First-principles data

crystal  space group  system  theory  result
2H-SiC  P63mc  -2.25% uniaxial strain along [11-20], other dimensions held  PBEsol  mean distance to the nearest neighbour 1.864 Å; shortest distance from C to its first shell of neighbours 1.864 Å; longest distance from C to its first shell of neighbours 1.891 Å
PbSiP2  P3m1, No. 156  on the lattice of PbSiAs2  PBEsol  mean distance to the nearest neighbour 2.439 Å; mean distance from the P site to its first shell of neighbours 2.469 Å